{"compound": "Ti(C6H6) bound to the Si-terminated (210) face of TiSi (unit cell with b < c < a)", "method": "rev-vdW-DF2", "d_min(Ti–Si), adsorbate Ti to surface Si [Å]": 2.43, "shortest titanium-titanium bond from adsorbate to surface [Å]": 2.95, "d_min(C–Ti), adsorbate C to surface Ti [Å]": 2.56, "maximum Ti-C bond length within the adsorbate [Å]": 2.38, "longest intra-adsorbate C-C bond length [Å]": 1.46}
{"compound": "Ti(CH3CH(CH3)O)2 adsorbed on Si-terminated C49-TiSi2(021) (axes a < c < b)", "method": "rev-vdW-DF2", "remark": "the surface itself rearranges", "d_min(Ti–Si), adsorbate Ti to surface Si [Å]": 2.51, "shortest titanium-titanium bond from adsorbate to surface [Å]": 3.05, "d_min(O–Ti), adsorbate O to surface Ti [Å]": 2.02, "intra-adsorbate C–C bond length [Å]": 1.52, "maximum Ti-O bond length within the adsorbate [Å]": 1.96, "maximum C-O bond length within the adsorbate [Å]": 1.47}